{"compound": "chlorine-doped CdTe (F-43m) with a dopant concentration of 9.0×10²⁰ atoms/cm³ (6.25% of the tellurium replaced)", "system": "without spin-orbit coupling, r2SCAN+rVV10 cell size and shape kept as before doping, periodically spaced neutral dopants", "method": "HSE06 on r²SCAN geometries", "remark": "not checked against measurements", "Ω_cell × rms electron–dopant matrix element M_kk′ for k and k′ 0.96 Å⁻¹ apart at 1.06 eV from the band edge [eV Å³]": 110}
{"compound": "anatase TiO2 (I41/amd) with Zr on 6.25% of the Ti sites (1.8×10²¹ cm⁻³)", "system": "periodic array of neutral dopants, at the undoped r2SCAN lattice, no spin-orbit coupling", "method": "r²SCAN", "remark": "not checked against measurements", "Ω_cell × rms electron–dopant matrix element M_kk′ for k and k′ 0.66 Å⁻¹ apart at 0.12 eV from the band edge [eV Å³]": 36}
{"compound": "HfS2 (P-3m1) with Cl on 5.56% of the S sites (1.7×10²¹ cm⁻³)", "system": "bulk layered crystal, periodic array of neutral dopants, at the undoped r2SCAN+rVV10 lattice, no spin-orbit coupling", "method": "TASK on r²SCAN+rVV10 geometries", "remark": "not checked against measurements", "Ω_cell × rms electron–dopant matrix element M_kk′ for k and k′ 0.76 Å⁻¹ apart at 0.17 eV from the band edge [eV Å³]": 18}
{"compound": "ZnO (P63mc) with Br on 1.39% of the O sites (5.9×10²⁰ cm⁻³)", "system": "periodic array of neutral dopants, at the undoped r2SCAN lattice, no spin-orbit coupling", "method": "r²SCAN", "remark": "not checked against measurements", "Ω_cell × rms electron–dopant matrix element M_kk′ for k and k′ 0.40 Å⁻¹ apart at 0.54 eV from the band edge [eV Å³]": 62}
{"compound": "ZnO in the P63mc structure containing 5.9×10²⁰ manganese impurities per cubic centimeter on 1.39% of the zinc lattice positions", "system": "periodic charge-neutral doping, pristine r2SCAN lattice constants, SOC not included", "method": "LAK on r²SCAN geometries", "remark": "not checked against measurements", "Ω_cell × rms electron–dopant matrix element M_kk′ for k and k′ 0.40 Å⁻¹ apart at 0.54 eV from the band edge [eV Å³]": 25}
{"compound": "InP (F-43m) with Tl on 6.25% of the In sites (1.2×10²¹ cm⁻³)", "system": "periodic array of neutral dopants, at the undoped r2SCAN+rVV10 lattice, no spin-orbit coupling", "method": "TASK on r²SCAN geometries", "remark": "not checked against measurements", "Ω_cell × rms electron–dopant matrix element M_kk′ for k and k′ 1.07 Å⁻¹ apart at 0.81 eV from the band edge [eV Å³]": 85}
{"compound": "heavily manganese-doped ZnO (P63mc, 2.78% of the zinc replaced, 1.2×10²¹ dopant atoms/cm³)", "system": "periodic charge-neutral doping, pristine r2SCAN lattice constants, SOC not included", "method": "TASK on r²SCAN geometries", "remark": "not checked against measurements", "Ω_cell × rms electron–dopant matrix element M_kk′ for k and k′ 0.60 Å⁻¹ apart at 1.05 eV from the band edge [eV Å³]": 30}
{"compound": "Te-substituted 2H-WSe2 (P63/mmc, 6.25% of the Se sublattice, 2.0×10²¹ dopants/cm³)", "system": "layered bulk crystal, periodic neutral dopants, pristine r2SCAN+rVV10 cell, no SOC", "method": "TASK on r²SCAN+rVV10 geometries", "remark": "not checked against measurements", "Ω_cell × rms electron–dopant matrix element M_kk′ for k and k′ 1.10 Å⁻¹ apart at 0.03 eV from the band edge [eV Å³]": 9}